Simulation summary

DFT-HSE06 gives K₂CrSe₃ [C2/c] a theoretical E_gap of 0.46 eV. r2SCAN+rVV10 predicts that SnGe₂O₅ [P1̄] has a theoretical E_gap of 1.96 eV. DFT-r2SCAN predicts that Mn₃Co₂Si [Fd3̄m] has a ΔH_f of -0.29 eV/atom. r2SCAN+rVV10 gives ZnMn₂SiS₅ [I4/mmm] a ΔH_f of -0.71 eV/atom.